Crystal; System; Functional; Remark; Result
H-terminated Si(001)-(2×1) with nonrebonded SB steps; reaction GeH2(g) + H* → GeH3* (insertion in a surface bond) at a surface Si atom at a step's edge, in-plane supercell area 4.73 nm²; transition-state theory on HSE06-D3(BJ)//r²SCAN+rVV10; not checked against measurements; "log10(k/s⁻¹) from the adsorbed state at 400 °C 10.1; log10(k/s⁻¹) from the adsorbed state at 600 °C 10.6; log10(k/s⁻¹) from the adsorbed state at 800 °C 11.0; log10(k/s⁻¹) from the adsorbed state at 1000 °C 11.2"
H-terminated Si(001)-(2×1); reaction H* + H* → H2(g) (recombinative desorption) at facing atoms of two dimer rows (Ge-H and Ge-H), in-plane supercell area 2.36 nm²; transition-state theory on HSE06-D3(BJ)//r²SCAN+rVV10 with a ωB97M-V cluster correction; "r2SCAN+rVV10 missed its lab check on barriers; the path was followed in a higher electronic state"; "log10 k (k in s⁻¹) at 400 °C -5.8; log10 k (k in s⁻¹) at 600 °C -1.4; log10 k (k in s⁻¹) at 800 °C 1.4; log10 k (k in s⁻¹) at 1000 °C 3.3"
β-Si3N4(0001) with NH2 at 6.0 × 10¹⁴ cm⁻² and NH at 6.0 × 10¹⁴ cm⁻²; reaction N-H* + SiH3(NiPr2) → N-SiH2(NiPr2)* + H2 (first ligand exchange), A_cell = 1.50 nm²; transition-state theory on HSE06-D3(BJ)//r²SCAN+rVV10; "r2SCAN+rVV10 missed its lab check on barriers; a higher saddle may lie on the way"; "log10(k/s⁻¹) from the adsorbed state at 100 °C -5.3; log10(k/s⁻¹) from the adsorbed state at 200 °C -1.6; log10(k/s⁻¹) from the adsorbed state at 300 °C 0.7; log10(k/s⁻¹) from the adsorbed state at 400 °C 2.4"
non-crystalline InGaZnO4 with 6.9 surface OH per nm²; "reaction O-ZrCl3* + H2O → O-ZrCl2(OH)* + HCl (co-reactant's ligand exchange; following O-H* + ZrCl4 → O-ZrCl3* + HCl; the grafted Zr is bonded to one O and one OH of the surface), in-plane supercell area 1.16 nm²"; transition-state theory on r²SCAN+rVV10; "this method missed its lab check on barriers; a higher saddle may lie on the way; one patch of a glass that a learned potential made; other bonds change too; the products lie above the transition state; the reference surface relaxed to a lower form"; log10(k/s⁻¹) from the adsorbed state at 400 °C 5.7
alpha-cristobalite SiO2 (101) surface, single silanol coverage 4.9 /nm²; "reaction O-Sn(NMe2)3* + H → O-Sn(NMe2)2* + HNMe2 (ligand's removal by a hydrogen atom; following O-H* + Sn(NMe2)4 → O-Sn(NMe2)3* + HNMe2; the grafted Sn is bonded to one O of the surface), in-plane supercell area 1.63 nm²"; transition-state theory on HSE06-D3(BJ)//r²SCAN+rVV10; "not checked against measurements; a barrierless path may exist; a lower path may exist; the surface has already gained unpaired spins"; "log10(k/s⁻¹) from the adsorbed state at 100 °C 2.1; log10(k/s⁻¹) from the adsorbed state at 200 °C 4.4; log10(k/s⁻¹) from the adsorbed state at 300 °C 6.0; log10(k/s⁻¹) from the adsorbed state at 400 °C 7.1"